Computed values

crystal & symmetry & case & functional & remark & net magnetic moment [μB/atom] \\
\hline
CoNi4Al5 & P3m1 & -1.2% biaxial strain in the (0001) plane & DFT (LDA) & - & 0.09 \\
Ir₂Mn₃Ni₆Pd & Pmm2 & - & HSEsol & - & 1.31 \\
FeNi₂Te₄ & C2/m & +1% biaxial strain in the (100) plane & DFT-HSE06 & doubtful & 0.16 \\
Co₂O₄PdSi & Fmm2 & +3% biaxial strain in the (001) plane, other dimensions held & LDA+U & - & 0.75 \\
V2Al5Fe & Cmmm & at 10 GPa & DFT-PBEsol & - & 0.48 \\
KO₆RbU₂ & Fm3̄m & - & PBEsol+SOC & - & 0.15 \\
Cr₃Ge₅Se₂Te₆ & Cm & - & DFT-r2SCAN & - & 0.75 \\
MnPd₉Ta₂ & I4/mmm & -1.2% uniaxial strain along [100] & DFT-PBEsol & not the ground state & 0.41 \\
AmBi & R3̄m & - & vdW-DF2 & - & 0.00 \\
PtCo2Pd & P3m1 & - & rMS-RPBEl & - & 1.09 \\
Li2RuO3 & C2/c & C2 order with 56% unlike pairs & SOGGA11 & - & 0.19 \\
Ca₃N₃Ni & Cmcm & - & DFT-HSE06 & - & 0.14 \\
Co₃Ga & Pm3̄m & +2% biaxial strain in the (001) plane, other dimensions held & DFT-r2SCAN & - & 1.25 \\
CuFeS₃ & R3̄ & - & HSEsol & - & 0.00 \\
Br₆CsKU & F4̄3m & +1.5% biaxial strain in the (111) plane & DFT-PBEsol & - & 0.22 \\
Fe6ZnSi & R-3m & - & DFT-r2SCAN & - & 1.84 \\
Ca₂GaIrO₆ & C2/m & +1.5% biaxial strain in the (010) plane & GAM & - & 0.20 \\
O₄Rb₃Rh & I4/mmm & -1% uniaxial strain along [100] & DFT-HSE06 & - & 0.25 \\
GdHgAsO & P4/nmm & - & v2-sregTM & - & 1.75 \\
Fe4NiGa5 & P4/mmm & - & DFT-r2SCAN & - & 0.82 \\
AlMn₃Te₆ & Pm & at 3 GPa & DFT-HSE06 & doubtful: the run may have ended in a false, metastable or unconverged electronic or spin state & 1.01 \\
Co₆GeNi & P6̄m2 & -1.5% biaxial strain in the (0001) plane & DFT-HSE06 & doubtful: the run may have ended in a false, metastable or unconverged electronic or spin state & 1.43 \\
Fe₄HfZr & F4̄3m & +1% uniaxial strain along [001] & DFT-PBEsol & - & 0.98 \\
TiFe4Ir & F-43m & - & rVV10 & - & 1.19 \\